First-principles data

Within PBEsol, hexagonal diamond Si in #194 (ε_biax = -1.5% in the (0001) plane) is found to have an E(ε) − E(0) of 6.606 meV atom⁻¹ and an average in-plane normal stress (+ tensile, − compressive) of -3.538 GPa.

Within r2SCAN, Cs2SeI4 in I4/mmm (+3% biaxial strain in the (001) plane) is found to have an E(ε) − E(0) of 3.275 meV atom⁻¹ and an average in-plane normal stress (+ tensile, − compressive) of 0.306 GPa.